Simulation summary

Task: estimate the r²SCAN+U result for tetragonal CrF6HgSi in No. 83.
Answer: net magnetic moment μ 0.00 μB per atom

Q: What does r²SCAN give for orthorhombic cesium sodium thallium oxide Cs2Na3TlO4 in No. 72?
A: The net magnetic moment μ is 0.00 μB per atom.